First-principles data

| formula | space group | functional | remark | mh* (harmonic average over directions) [m_e] |
|---|---|---|---|---|
| HfO₆PbSr₂ | Fm-3m | DFT (r2SCAN) | doubtful | 1.261 |